Calculated properties

We ran transition-state theory on optB88-vdW//r2SCAN+rVV10 on the reaction [C4H9S]* + Ru(acac)2(CO)2 → [C4H9S]Ru(acac)2(CO)* + CO (Ru(acac)2(CO)2 = bis(acetylacetonato)dicarbonylruthenium) at a full inhibitor layer of butanethiol (bound by BuSH → C4H9S* + ½ H2; 5.7 per nm²) on Ru (0001), bare (A = 1.57 nm², P = 10 Pa) (remark: not checked against measurements; from a constrained structure, not a true saddle; with estimated vibrations) and found that its log10 of the surface reaction rate constant relative to the adsorbed state, k in s⁻¹, T = 250 °C is -64.1. When the reaction CoCp(CO)2 → Co(C5H5)(CO)* + CO* (CoCp(CO)2 = dicarbonyl(cyclopentadienyl)cobalt) at a full inhibitor layer of butanethiol (bound by BuSH → C4H9S* + ½ H2; 6.1 per nm²) on Cu (111), bare (A = 1.48 nm², P = 10 Pa) is calculated with transition-state theory on rev-vdW-DF2//r2SCAN+rVV10 (remark: not checked against measurements; from a constrained structure, not a true saddle; the inhibitors move aside, over an unknown barrier; the top may be a constrained point on the way into the layer; with estimated vibrations), the log10 of the surface reaction rate constant relative to the adsorbed state, k in s⁻¹, T = 250 °C is -40.6. We ran transition-state theory on rev-vdW-DF2//r2SCAN+rVV10 on the reaction O-H* + MoCl5 → O-MoCl4* + HCl at a full inhibitor layer of (dimethylamino)dimethyl(octyl)silane (bound by SiMe2(nOct)(NMe2) + H* → SiC10H23* + C2H7N; 2.8 per nm²) on non-crystalline SiO₂ with 4.1 surface OH groups per square nanometer (A = 1.45 nm², P = 10 Pa) (remark: not checked against measurements; a higher saddle may lie on the way; an unconfirmed saddle; one patch of a glass that a learned potential made; the slab has a lower form; with estimated vibrations) and found that its log10 of the surface reaction rate constant relative to the adsorbed state, k in s⁻¹, T = 400 °C is -14.3. When the reaction HfCl4 → HfCl3* + Cl* at a full inhibitor layer of butyltrihydroxysilane (bound by Si(nBu)(OH)3 + OH* → SiC4H11O3* + H2O; 4.2 per nm²), less one molecule per cell, on non-crystalline HfO₂ with 6.7 surface OH groups per square nanometer (A = 1.19 nm², P = 10 Pa) is calculated with transition-state theory on HSE06-D3(BJ)//r2SCAN+rVV10 (remark: not checked against measurements; from a constrained structure, not a true saddle; one patch of a glass that a learned potential made; the inhibitors move aside, over an unknown barrier; the reference layer relaxed to a lower form; the top may be a constrained point on the way into the layer; with estimated vibrations), the log10 of the surface reaction rate constant relative to the adsorbed state, k in s⁻¹, T = 250 °C is 6.6. We ran transition-state theory on optB88-vdW//r2SCAN+rVV10 on the reaction Hf(NMe2)4 → C8H23HfN4* + H* (by C-H scission; Hf(NMe2)4 = tetrakis(dimethylamido)hafnium) at a full inhibitor layer of octylphosphonic acid (bound by OctPO3H2 → PC8H18O3* + ½ H2; 5.4 per nm²), less one molecule per cell, on bare W(110) (1.48 nm² cell, gas at 10 Pa) (remark: not checked against measurements; from a constrained structure, not a true saddle; the inhibitors move aside, over an unknown barrier; the reference layer relaxed to a lower form; with estimated vibrations) and found that its log10 of the surface reaction rate constant relative to the adsorbed state, k in s⁻¹, T = 250 °C is -55.2. We ran transition-state theory on HSE06-D3(BJ)//r2SCAN+rVV10 on the reaction O-H* + MoO2Cl2 → O-MoO2Cl* + HCl at a full inhibitor layer of octylphosphonic acid (bound by OctPO3H2 → OctPO3H2*; 4.5 per nm²), less one molecule per cell, on non-crystalline Al₂O₃ with 7.2 surface OH groups per square nanometer (A = 1.11 nm², P = 10 Pa) (remark: not checked against measurements; from a constrained structure, not a true saddle; one patch of a glass that a learned potential made; the reference layer relaxed to a lower form; the slab has a lower form; the top may be a constrained point on the way into the layer; with estimated vibrations) and found that its log10 of the surface reaction rate constant relative to the adsorbed state, k in s⁻¹, T = 400 °C is 4.6. When the reaction Mo(PhEt)2 → Mo(PhEt)* + PhEt (Mo(PhEt)2 = bis(ethylbenzene)molybdenum) on TiN(111), with a full layer of O in the places of the next N, and H on one O in three (1.62 nm² cell, gas at 10 Pa) is calculated with transition-state theory on optB88-vdW//r2SCAN+rVV10 (remark: r2SCAN+rVV10 missed its lab check on sticking probabilities; from a constrained structure, not a true saddle; its electronic state is in doubt; with estimated vibrations), the log10 of the surface reaction rate constant relative to the adsorbed state, k in s⁻¹, T = 250 °C is -14.2. When the reaction Si-H* + HfCp(NMe2)3 → Si-NMe2* + HfH(C5H5)(NMe2)2 (HfCp(NMe2)3 = (cyclopentadienyl)tris(dimethylamido)hafnium) on Si₀.₅Ge₀.₅(100)-(2×1) with the dangling bond of each dimer atom saturated by one H (A = 1.22 nm², P = 10 Pa) is calculated with transition-state theory on optB88-vdW//r2SCAN+rVV10 (remark: r2SCAN+rVV10 missed its lab check on sticking probabilities; one random arrangement of the alloy; with estimated vibrations), the log10 of the surface reaction rate constant relative to the adsorbed state, k in s⁻¹, T = 250 °C is 3.5. When the reaction HfCp(NMe2)3 → Hf(C5H5)(NMe2)2* + NMe2* (HfCp(NMe2)3 = (cyclopentadienyl)tris(dimethylamido)hafnium) on bare Pt(111) (1.07 nm² cell, gas at 10 Pa) is calculated with transition-state theory on optB88-vdW//r2SCAN+rVV10 (remark: r2SCAN+rVV10 missed its lab check on sticking probabilities; crowded by its periodic images; its electronic state is in doubt; other bonds change too; the saddle covers only part of the step; the saddle may be that of another motion), the log10 of the surface reaction rate constant relative to the adsorbed state, k in s⁻¹, T = 250 °C is 10.0. We ran transition-state theory on r2SCAN+rVV10 on the reaction [C5H4N]H* + HfCl4 → [C5H4N]HfCl3* + HCl at a full inhibitor layer of pyridine (bound by pyridine → C5H4N* + H*; 2.0 per nm²) on amorphous MoO₃ slab with a surface OH density of 4.1 per nm², modeling the native oxide on molybdenum (A = 1.46 nm², P = 10 Pa) (remark: not checked against measurements; from a constrained structure, not a true saddle; its electronic state is in doubt; one patch of a glass that a learned potential made; with estimated vibrations) and found that its log10 of the surface reaction rate constant relative to the adsorbed state, k in s⁻¹, T = 250 °C is -8.7. We ran transition-state theory on optB88-vdW//r2SCAN+rVV10 on the reaction MoCl5 → MoCl4* + Cl* at a full inhibitor layer of butanethiol (bound by BuSH + OH* → C4H9S* + H2O; 5.8 per nm²) on hexagonal La₂O₃(0001) surface with a hydroxyl density of 10.0 OH/nm² (A = 1.20 nm², P = 10 Pa) (remark: not checked against measurements; a structure isn't fully relaxed; a surface atom is drawn up, over an unknown barrier; from a constrained structure, not a true saddle; the slab has a lower form; the surface has many forms, and lower ones may exist; with estimated vibrations) and found that its log10 of the surface reaction rate constant relative to the adsorbed state, k in s⁻¹, T = 400 °C is -17.5. When the reaction HfCp2Me2 → Hf(C5H5)2Me* + Me* (HfCp2Me2 = bis(cyclopentadienyl)dimethylhafnium) on Mo (110), bare (A = 1.12 nm², P = 10 Pa) is calculated with transition-state theory on rev-vdW-DF2//r2SCAN+rVV10 (remark: this method missed its lab check on sticking probabilities; a higher saddle may lie on the way; a lower path may exist; other bonds change too; the adsorbed molecule has a nearly broken bond), the log10 of the surface reaction rate constant relative to the adsorbed state, k in s⁻¹, T = 250 °C is 12.2.